First-principles data

amorphous Si3N4 with 4.3 NH2/nm² and 4.3 NH/nm² vs amorphous SiO2 with 4.1 OH/nm², initial uptake of MoOF4 with no inhibitor, p_precursor = 10 Pa
functional: transition-state theory on rev-vdW-DF2//r²SCAN+rVV10 (no better than guessing on published processes)
remark: this method missed its lab check on sticking probabilities; first steps on ideal surfaces, not a film's selectivity; one patch of a glass that a learned potential made; the slab has a lower form; this approach missed its lab check on selectivity
log10 of the uptake rate ratio of Si3N4 to SiO2 at 250 °C: 0.7
log10 of the uptake rate ratio of Si3N4 to SiO2 at 400 °C: 1.4
log10 of the uptake rate ratio of Si3N4 to SiO2 at 550 °C: 1.8